DFT results

tetragonal La5AuS8 in I-4
functional: r2SCAN
direction-averaged hole mass m_h (harmonic mean): 0.968 m0

Ba2P in I41/amd
functional: r2SCAN
density of states within about 0.2 eV of the Fermi energy: 0.674 states/eV per atom
isotropically averaged Drude plasma energy: 2.004 eV
Drude plasma frequency for light polarized in the basal plane: 2.126 eV
Drude plasma frequency for light polarized along c: 1.734 eV
mean ρ_0 × λ over crystal directions: 42.33 10⁻¹⁶ Ω m²
product of resistivity and electron mean free path in the ab plane: 37.87 10⁻¹⁶ Ω m²

cubic NiAgGaAl in F-43m, using the NiCuGaAl cell parameters
functional: PBEsol
computed bandgap energy: 0.0 eV

monoclinic RbKLaYO4 in P2/m
functional: SCAN
electron effective mass: 0.67 m0

La6As2SbBi2P in C2/m
functional: TM
density of states within about 0.4 eV of the Fermi energy: 0.224 states/eV per atom

orthorhombic BaMgGa3 in F222
functional: HSE06
density of states within about 0.4 eV of the Fermi energy: 0.301 states/eV per atom

cubic BaSi2, under biaxial strain of +2.4% in the (001) plane, other dimensions fixed
functional: r2SCAN
average nearest-neighbor distance ⟨d_NN⟩: 2.797 angstrom
minimum first-shell distance around Si: 2.486 angstrom
maximum distance from Si to its first-shell neighbors: 2.499 angstrom

tetragonal SnGeO4 in I41md
functional: PBEsol
average volume per atom: 11 Å^3/atom

orthorhombic Y2Zn2NiPtGe4 in C222
functional: PBEsol+DMFT
max. long-lived d moment (PM state): 0.015 Bohr magnetons
instantaneous d-shell moment (maximum over sites): 0.951 Bohr magnetons
quasiparticle mass enhancement 1/Z: 1.052

Fe2NiGa inverse Heusler alloy
functional: r2SCAN
lowest optical phonon frequency at Γ (imaginary shown as negative): 216.4 1/cm

hexagonal RhP in P63/mmc
functional: MACE-MPA-0 (machine-learned potential)
average volume per atom: 15 Å^3/atom

anti-CdI2-type Ti2O in P-3m1, [11-20], [1-100] shear strain component = +4.5%
functional: BEEF-vdW
computed bandgap energy: 0.0 eV